tetragonal La-Pd compound LaPd$_{3}$ (space group #139) by DFT-r2SCAN -> density 10.08 g/cm³, cohesive energy 4.76 eV/atom, states at Fermi level 0.66 per eV per atom
Ir3Te8 (space group R-3) by r²SCAN+rVV10 -> density 9.86 g/cm³, energy above competing phases 1 meV/atom, cohesive energy 4.19 eV/atom, states at Fermi level 0.31 per eV per atom
orthorhombic MoO$_{2}$Cl$_{2}$ (molybdenum dichloride dioxide) (space group #33) by DFT-r2SCAN -> density 3.00 g/cm³, energy above competing phases -45 meV/atom, cohesive energy 4.41 eV/atom [measured: MoO2Cl2 (phase not stated): density 3.31 g/cm³ (290 K)]
cubic Nb-Pd compound Nb$_{3}$Pd (space group #223) by DFT-r2SCAN -> density 9.23 g/cm³, energy above competing phases 19 meV/atom, cohesive energy 6.01 eV/atom, states at Fermi level 1.04 per eV per atom
monoclinic Ni$_{2}$H$_{3}$AsO$_{6}$ (space group #8) by r²SCAN+rVV10 -> density 4.72 g/cm³, energy above competing phases 4 meV/atom, cohesive energy 4.33 eV/atom
LiMg2Tl (space group Fm-3m) by DFT-r2SCAN -> density 5.24 g/cm³, energy above competing phases 13 meV/atom, cohesive energy 1.92 eV/atom, states at Fermi level 0.23 per eV per atom
orthorhombic magnesium zinc oxide Mg$_{3}$ZnO$_{4}$ (space group #65) by DFT-r2SCAN -> density 4.47 g/cm³, energy above competing phases 24 meV/atom, cohesive energy 4.86 eV/atom
orthorhombic Nb-W compound Nb$_{5}$W (space group #65) by DFT-r2SCAN -> density 10.20 g/cm³, energy above competing phases 5 meV/atom, cohesive energy 6.70 eV/atom, states at Fermi level 1.18 per eV per atom
BeSiSb2 (space group P-4m2) by DFT-r2SCAN -> density 4.75 g/cm³, energy above competing phases 42 meV/atom, cohesive energy 3.35 eV/atom
orthorhombic yttrium barium copper oxide by DFT-PBEsol -> density 6.58 g/cm³, states at Fermi level 0.28 per eV per atom [measured: density 6.3 g/cm³ (orthorhombic, ceramic, 298 K, theoretical full density, oxygen-deficient O7-y)]
LaZn2Al2 (space group I4/mmm) by DFT-r2SCAN -> density 5.44 g/cm³, cohesive energy 3.32 eV/atom, states at Fermi level 0.30 per eV per atom
hexagonal Sc-Cu-Be compound ScCuBe$_{4}$ (space group #180) by DFT-r2SCAN -> density 3.63 g/cm³, energy above competing phases 6 meV/atom, cohesive energy 4.07 eV/atom, states at Fermi level 0.31 per eV per atom